Ti2GaAl (space group Pmmm); r²SCAN (remark: doubtful: it includes the strain energy of another functional's geometry); formation energy: -0.5 eV per atom
Ta3CrTe8, ultrathin sheet; r²SCAN (remark: not the ground state; doubtful: it includes the strain energy of another functional's geometry); formation energy: -0.3 eV per atom
ε-indium(II) selenide, ultrathin sheet, 1L; PBE+D3(BJ); formation energy: -0.4 eV per atom
tetragonal ordered Pt2Si0.25Ge0.75 (space group I4/mmm); PBE (remark: doubtful: it includes the strain energy of another functional's geometry); formation energy: -0.4 eV per atom